{"formula": "Mg₂Hg₄SSe₅", "sg": "P3m1", "case": "under biaxial strain of -2% in the (0001) plane", "xc": "PBEsol", "theoretical band gap [eV]": 0.00}
{"formula": "Ni3Cu3Ga2", "sg": "Pmmm", "case": "-3% biaxial strain in the (010) plane", "xc": "PET-OMat-S (machine-learned potential)", "volume [Å³ per atom]": 11.5}